First-principles data

Compound  Case  Method  Remark  E$_{a}$,des of the gaseous product at 250 °C (Arrhenius) [eV]  250 °C desorption rate constant of the gaseous product, as log10(k/s⁻¹)
methylated a-SiO$_{2}$ (SiOCH model) with 2.8 Si-CH$_{3}$ and 1.4 OH per nm²  reaction OH* + pyrrole → NC4H4* + H2O, 10 Pa gas pressure, 1.45 nm² cell  transition-state theory on optB88-vdW//r²SCAN+rVV10  not checked against measurements; one patch of a glass that a learned potential made; the slab may have a lower form  0.29  11.9